First-principles data

At the r²SCAN+rVV10 level, AsS2 (No. 5) shows an average QTAIM atomic volume of As of 19.9 Å³ and an average QTAIM atomic volume of S of 25.2 Å³.
At the r²SCAN+rVV10 level, BaMnSe3 (No. 15) shows a Mn quadrupolar coupling constant CQ (absolute value) of 11.2 MHz and a maximum manganese nuclear quadrupole resonance (NQR) frequency of 3.12 MHz.
At the r2SCAN level, CoNiZn2 (No. 123) shows a σ_abs/V for a small spherical nanoparticle in water at λ = 400–700 nm of 20 μm²/μm³ and a σ_abs/V for a small spherical nanoparticle in water at λ = 700–1350 nm of 6.3 μm²/μm³.
At the r²SCAN+rVV10 level, Tl3Ce3GeSe8 (No. 166) shows an atomic volume of 31 A^3/atom.
At the r2SCAN level, MnNiPd6 (No. 123) shows an atomic volume of 14 A^3/atom.
According to r2SCAN, Na4Be2SnSi6O18·2H2O (C2/c) has an electron effective mass mn* (density of states) of 0.59 m_0, a NC (300 K) of 1.1e+19 per cm³, an energy separation to the next conduction band of 0.71 eV, an effective mass (holes) of 6.1 m_0, a mh* (DOS) of 4.1 m_0 and a NV (300 K) of 2.1e+20 per cm³.
At the r²SCAN+rVV10 level, NaTlSbBr6 (No. 149) shows a calculated band-gap energy of 0.0 eV.
At the r2SCAN level, Bi2V3S6 (No. 193) shows an atomic volume of 21 A^3/atom.
At the r2SCAN level, Pd5AgSe (No. 123) shows an atomic volume of 16 A^3/atom.
According to r2SCAN, Cr4Ga2CN (No. 164) has a N-site Vzz of 0.52 ×10²¹ V/m², a N-site field-gradient asymmetry parameter of 0.07, a N quadrupolar coupling constant CQ (absolute value) of 0.259 MHz and a maximum nitrogen nuclear quadrupole resonance (NQR) frequency of 0.199 MHz.
At the r²SCAN+rVV10 level, Ba3CuPaS6 (No. 9) shows a Bader partial charge averaged over Ba sites of 1.49 e, a Bader partial charge averaged over Cu sites of 0.46 e, a Bader partial charge averaged over Pa sites of 2.29 e and a Bader partial charge averaged over S sites of -1.20 e.
At the r²SCAN+rVV10 level, C3H7N5O6 (No. 2) shows an electron effective mass me* (5° off the b-axis) of 3.5 m_0, an electron effective mass me* at 10° from a of 4.4 m_0 and an electron effective mass at 8° from the normal to the ab plane of 8.2 m_0.
According to r²SCAN+rVV10, Ag2SnGeTe4 (Fmm2) has a B0 of 36 GPa.
At the r2SCAN level, NiPd6Au2 (No. 12) shows a Bader partial charge averaged over Ni sites of 0.47 e, a Bader partial charge averaged over Pd sites of -0.04 e and a Bader partial charge averaged over Au sites of -0.12 e.
According to r²SCAN+rVV10, TlCu(CO3)(OH) (No. 176) has an effective mass of electrons of 31.00 m_0.
At the r2SCAN level, Sr2Ir4AlSi3 (No. 115) shows a bulk resistivity times mean free path along the axis where the product is largest of 28.6 ×10⁻¹⁶ Ω m².